{"compound": "iron trialuminide", "space_group": "P4_2/mnm", "method": "r2SCAN", "fixed-lattice el-ph contribution to dE_g/dT at room temperature [meV/K]": -0.23, "band gap ZPR at fixed lattice parameters [meV]": -66, "phonon-induced band gap shift at room temperature (fixed lattice, including zero-point motion) [meV]": -106}
{"compound": "MgCdTe2", "space_group": "P3m1", "method": "r2SCAN", "slope of E_g(T) at room temperature [meV/K]": -0.58, "band gap ZPR [meV]": -71, "total bandgap shift (zero-point + thermal) at room temperature [meV]": -210, "temperature-induced bandgap shift from 0 K to 300 K [meV]": -139, "orientationally averaged clamped-ion permittivity": 6.00}
{"compound": "Mg3ZnO4", "space_group": "P4/mmm", "method": "r2SCAN", "implicit (volume expansion) part of the temperature derivative of the energy gap at room temperature [meV/K]": -0.21, "thermal-expansion term of the zero-point band-gap renormalisation [meV]": -64, "implicit (lattice dilation) shift of E_g at room temperature from its static-lattice value [meV]": -98}
{"compound": "MgCd4O5", "space_group": "I-4", "method": "r2SCAN", "fixed-lattice el-ph contribution to dE_g/dT at room temperature [meV/K]": -0.37, "band gap ZPR at fixed lattice parameters [meV]": -164, "phonon-induced band gap shift at room temperature (fixed lattice, including zero-point motion) [meV]": -235}
{"compound": "BeSiP2", "space_group": "I-42d", "method": "r2SCAN", "implicit (volume expansion) part of the temperature derivative of the energy gap at room temperature [meV/K]": 0.04, "thermal-expansion term of the zero-point band-gap renormalisation [meV]": 18, "implicit (lattice dilation) shift of E_g at room temperature from its static-lattice value [meV]": 23}
{"compound": "Ge4Te3Se", "space_group": "R3m", "method": "r2SCAN", "fixed-lattice el-ph contribution to dE_g/dT at room temperature [meV/K]": -0.09, "band gap ZPR at fixed lattice parameters [meV]": -16, "phonon-induced band gap shift at room temperature (fixed lattice, including zero-point motion) [meV]": -36}
{"compound": "Zn4SeS3", "space_group": "P-43m", "method": "r2SCAN", "fixed-lattice el-ph contribution to dE_g/dT at room temperature [meV/K]": -0.37, "band gap ZPR at fixed lattice parameters [meV]": -92, "phonon-induced band gap shift at room temperature (fixed lattice, including zero-point motion) [meV]": -166}
{"compound": "CuAu-I ordered InGaAs2", "space_group": "P-4m2", "method": "r2SCAN", "implicit (volume expansion) part of the temperature derivative of the energy gap at room temperature [meV/K]": -0.13, "thermal-expansion term of the zero-point band-gap renormalisation [meV]": -24, "implicit (lattice dilation) shift of E_g at room temperature from its static-lattice value [meV]": -49}
{"compound": "2H-copper scandium oxide", "method": "r2SCAN", "fixed-lattice el-ph contribution to dE_g/dT at room temperature [meV/K]": -0.42, "band gap ZPR at fixed lattice parameters [meV]": -290, "phonon-induced band gap shift at room temperature (fixed lattice, including zero-point motion) [meV]": -372}
{"compound": "FeSi-type ruthenium monosilicide", "method": "r2SCAN", "fixed-lattice el-ph contribution to dE_g/dT at room temperature [meV/K]": -0.24, "band gap ZPR at fixed lattice parameters [meV]": -70, "phonon-induced band gap shift at room temperature (fixed lattice, including zero-point motion) [meV]": -116}
{"compound": "YAgO2", "space_group": "P6_3/mmc", "method": "r2SCAN", "implicit (volume expansion) part of the temperature derivative of the energy gap at room temperature [meV/K]": -0.07, "thermal-expansion term of the zero-point band-gap renormalisation [meV]": -24, "implicit (lattice dilation) shift of E_g at room temperature from its static-lattice value [meV]": -36}
{"compound": "LaSnSbO6", "space_group": "P312", "method": "r2SCAN", "fixed-lattice el-ph contribution to dE_g/dT at room temperature [meV/K]": -1.04, "band gap ZPR at fixed lattice parameters [meV]": -559, "phonon-induced band gap shift at room temperature (fixed lattice, including zero-point motion) [meV]": -747}
{"compound": "rutile MgF2", "space_group": "P42/mnm", "method": "r2SCAN", "implicit (volume expansion) part of the temperature derivative of the energy gap at room temperature [meV/K]": -0.23, "thermal-expansion term of the zero-point band-gap renormalisation [meV]": -83, "implicit (lattice dilation) shift of E_g at room temperature from its static-lattice value [meV]": -116}
{"compound": "Mg3MoO6", "space_group": "R3", "method": "r2SCAN", "fixed-lattice el-ph contribution to dE_g/dT at room temperature [meV/K]": -0.87, "band gap ZPR at fixed lattice parameters [meV]": -704, "phonon-induced band gap shift at room temperature (fixed lattice, including zero-point motion) [meV]": -825}
{"compound": "SiCl3", "space_group": "C2/m", "method": "r2SCAN", "fixed-lattice el-ph contribution to dE_g/dT at room temperature [meV/K]": -1.16, "band gap ZPR at fixed lattice parameters [meV]": -417, "phonon-induced band gap shift at room temperature (fixed lattice, including zero-point motion) [meV]": -637}
{"compound": "barium metaantimonate", "space_group": "P-31m", "method": "r2SCAN", "slope of E_g(T) at room temperature [meV/K]": -1.15, "band gap ZPR [meV]": -564, "total bandgap shift (zero-point + thermal) at room temperature [meV]": -770, "temperature-induced bandgap shift from 0 K to 300 K [meV]": -206, "orientationally averaged clamped-ion permittivity": 3.20}
{"compound": "β-dibarium titanate", "method": "r2SCAN", "implicit (volume expansion) part of the temperature derivative of the energy gap at room temperature [meV/K]": -0.14, "thermal-expansion term of the zero-point band-gap renormalisation [meV]": -17, "implicit (lattice dilation) shift of E_g at room temperature from its static-lattice value [meV]": -44}
{"compound": "rock-salt ZnO", "space_group": "Fm-3m", "method": "r2SCAN", "implicit (volume expansion) part of the temperature derivative of the energy gap at room temperature [meV/K]": -0.24, "thermal-expansion term of the zero-point band-gap renormalisation [meV]": -47, "implicit (lattice dilation) shift of E_g at room temperature from its static-lattice value [meV]": -93}
{"compound": "In3AlP4", "space_group": "P-43m", "method": "r2SCAN", "slope of E_g(T) at room temperature [meV/K]": -0.41, "band gap ZPR [meV]": -92, "total bandgap shift (zero-point + thermal) at room temperature [meV]": -169, "temperature-induced bandgap shift from 0 K to 300 K [meV]": -77, "orientationally averaged clamped-ion permittivity": 8.90}
{"compound": "MgCdO2", "space_group": "R-3m", "method": "r2SCAN", "implicit (volume expansion) part of the temperature derivative of the energy gap at room temperature [meV/K]": -0.18, "thermal-expansion term of the zero-point band-gap renormalisation [meV]": -41, "implicit (lattice dilation) shift of E_g at room temperature from its static-lattice value [meV]": -71}
{"compound": "Ca2Ga2SiO6(OH)2", "space_group": "I-42m", "method": "r2SCAN", "implicit (volume expansion) part of the temperature derivative of the energy gap at room temperature [meV/K]": -0.04, "thermal-expansion term of the zero-point band-gap renormalisation [meV]": -21, "implicit (lattice dilation) shift of E_g at room temperature from its static-lattice value [meV]": -25}
{"compound": "BaCuScS3", "space_group": "Cmcm", "method": "r2SCAN", "fixed-lattice el-ph contribution to dE_g/dT at room temperature [meV/K]": -0.24, "band gap ZPR at fixed lattice parameters [meV]": -112, "phonon-induced band gap shift at room temperature (fixed lattice, including zero-point motion) [meV]": -152}
{"compound": "Cd4Te3S", "space_group": "Pmm2", "method": "r2SCAN", "fixed-lattice el-ph contribution to dE_g/dT at room temperature [meV/K]": -0.33, "band gap ZPR at fixed lattice parameters [meV]": -46, "phonon-induced band gap shift at room temperature (fixed lattice, including zero-point motion) [meV]": -127}
{"compound": "chalcopyrite cadmium germanium diphosphide", "method": "r2SCAN", "slope of E_g(T) at room temperature [meV/K]": -0.34, "band gap ZPR [meV]": -79, "total bandgap shift (zero-point + thermal) at room temperature [meV]": -139, "temperature-induced bandgap shift from 0 K to 300 K [meV]": -60, "orientationally averaged clamped-ion permittivity": 10.80, "measured": "electronic permittivity 9.85 (chalcopyrite)"}